First-principles data

PBE0-D3(BJ)//ωB97X-D3(BJ) gives the gas-phase dissociative ionization e⁻ + SiCpCl3 → SiCpCl2⁺ + Cl + 2 e⁻ (remark: not checked against measurements) a thermodynamic threshold energy at 0 K of 11.08 eV. r²SCAN-D4//ωB97X-D3(BJ) gives the gas-phase ion-pair formation e⁻ + IrMeCl3 → IrCl3⁻ + CH3⁺ + e⁻ (remark: not checked against measurements; a ground state's spin is unsure) a thermodynamic threshold energy at 0 K of 9.24 eV. ωB97M-V//ωB97X-D3(BJ) predicts that the gas-phase dissociative ionization e⁻ + Se(OEt)2 → Se(OEt)⁺ + OEt + 2 e⁻ (remark: not checked against measurements; a structure keeps a stray imaginary mode) has a thermodynamic threshold energy at 0 K of 10.89 eV. r²SCAN-D4//ωB97X-D3(BJ) gives the gas-phase dissociative ionization e⁻ + AlH2(iBu) → AlH2 + iBu⁺ (rearranged) + 2 e⁻ (remark: not checked against measurements) a thermodynamic threshold energy at 0 K of 9.48 eV.